r2SCAN+SOC gives Li_Au in AuInSn (P63mc) (sublattice concentration 1/8) a density of states within about 0.4 eV of the Fermi level of 0.377 states/eV per atom.